First-principles data

We ran DFT (r2SCAN) on NiBe intermetallic in Pm-3m (remark: the magnetic order is undecided) and found that its net spin moment is 0.04 Bohr magnetons per atom.
When Ba2H3(OH) in P2_1/m is calculated with r²SCAN+rVV10, the net spin moment is 0.00 Bohr magnetons per atom.
We ran r²SCAN+rVV10 on Na2LiAgP2O7 in C222_1 and found that its net spin moment is 0.00 Bohr magnetons per atom.
We ran r²SCAN+rVV10 on BaHgO2 (barium mercury oxide) in P6_3/mcm and found that its net spin moment is 0.00 Bohr magnetons per atom.
We ran DFT (r2SCAN) on Fe2PdAu intermetallic in P4mm and found that its net spin moment is 1.59 Bohr magnetons per atom.
When PbMg24Zn7O32 (lead magnesium zinc oxide) in Pm-3m is calculated with DFT (r2SCAN), the net spin moment is 0.00 Bohr magnetons per atom.
We ran DFT (r2SCAN) on Co3Ni2Pt intermetallic in C2 and found that its net spin moment is 1.25 Bohr magnetons per atom.
When LiCa3FeO6 in R-3c is calculated with DFT (r2SCAN), the net spin moment is 0.00 Bohr magnetons per atom.
We ran r²SCAN+rVV10 on Bi8Mo7Se14S12 in P1 and found that its net spin moment is 0.00 Bohr magnetons per atom.
We ran r²SCAN+rVV10 on GdAg11AlAs3Se16 in Pm (remark: the magnetic order is undecided) and found that its net spin moment is 0.22 Bohr magnetons per atom.
We ran DFT (r2SCAN) on VMo3C3 (vanadium molybdenum carbide) in Pm-3m and found that its net spin moment is 0.00 Bohr magnetons per atom.
We ran r²SCANh on CuCdGeO4 in P4122 and found that its net spin moment is 0.00 Bohr magnetons per atom.
We ran r²SCAN+rVV10 on TiZnAl17As19 (titanium zinc aluminum arsenide) in P1 and found that its net spin moment is 0.00 Bohr magnetons per atom.
When ordered SiSe0.25S1.75 in C2 is calculated with DFT (r2SCAN), the net spin moment is 0.00 Bohr magnetons per atom.
We ran DFT (r2SCAN) on KV4S8 (potassium vanadium sulfide) in R3m (remark: the magnetic order is undecided) and found that its net spin moment is 0.38 Bohr magnetons per atom.
When NaSr5Ca2MnMo7O32 in P-4 is calculated with r²SCAN+rVV10, the net spin moment is 0.00 Bohr magnetons per atom.
We ran revTPSS on NbGe2 (niobium germanide) in P6_222 and found that its net spin moment is 0.00 Bohr magnetons per atom.
When monoclinic Pr2SiO4Te is calculated with DFT (r2SCAN) (remark: 4f moments left out), the net spin moment is 0.00 Bohr magnetons per atom.
We ran hybrid DFT (HSE06) on Ag5Hg2In5(SO4)12 in P2/m and found that its net spin moment is 0.00 Bohr magnetons per atom.
When Na2SiTeSe2 in Cmc2_1 is calculated with DFT (r2SCAN), the net spin moment is 0.00 Bohr magnetons per atom.
When Mg4Rh6GaP6 (magnesium rhodium gallium phosphide) in Im-3m is calculated with DFT-PBEsol, the net spin moment is 0.00 Bohr magnetons per atom.
When Zr12As13 in P2/m is calculated with DFT (r2SCAN), the net spin moment is 0.00 Bohr magnetons per atom.
We ran DFT (r2SCAN) on BaBeSiO2F4 in P2_1/m and found that its net spin moment is 0.00 Bohr magnetons per atom.
We ran DFT (r2SCAN) on NaSc2S3 (sodium scandium sulfide) in P6_3/mmc and found that its net spin moment is 0.00 Bohr magnetons per atom.
When AuGe7V16O48 in P1 is calculated with r²SCAN+U, the net spin moment is 0.00 Bohr magnetons per atom.
When LiLa4AlO8 (lithium lanthanum aluminum oxide) in Cmmm is calculated with DFT (r2SCAN), the net spin moment is 0.00 Bohr magnetons per atom.
When CoZrSe (cobalt zirconium selenide) in P4/nmm is calculated with r²SCAN+rVV10 (remark: the magnetic order is undecided), the net spin moment is 0.32 Bohr magnetons per atom.
When Tl4Nb2S11 (thallium niobium sulfide) in C2 is calculated with DFT (r2SCAN), the net spin moment is 0.00 Bohr magnetons per atom.
When CsSc12As6Te9 in P-62m is calculated with r²SCAN+rVV10, the net spin moment is 0.00 Bohr magnetons per atom.
We ran DFT (r2SCAN) on Ca3N2 in P-3m1 and found that its net spin moment is 0.00 Bohr magnetons per atom.
When NaSc30Se45 (sodium scandium selenide) in C2/m is calculated with DFT (r2SCAN), the net spin moment is 0.00 Bohr magnetons per atom.
We ran HSE06+D3 on ScGaAl2S6 (scandium gallium aluminum sulfide) in R3m and found that its net spin moment is 0.00 Bohr magnetons per atom.